atomic Cl adsorbed on Si-terminated Mo3Si(110) precovered with 11.8 O per nm² (1.35 nm² cell) was studied in r2SCAN+rVV10//rev-vdW-DF2 (remark: the same calculation in rev-vdW-DF2 missed its lab check on clean surfaces; the surface itself rearranges; the layer has a lower arrangement that the search missed), where its adsorption energy ΔE_ads (exothermic negative) equals -3.54 eV.